First-principles data

low-density non-crystalline InGaZnO4 (mass density 4.75 g/cm³), In atom (neighbours O at 1.99, 2.03, 2.07 and 2.14 Å; nearest metal Ga at 2.89 Å), defect-free, melt-quenched sample 7
functional: LAK ΔSCF on r²SCAN geometries
remark: not checked against measurements; a learned potential made the glass
In 3d core-level shift (CLS) from the mean In binding energy in the pristine film: 0.37 eV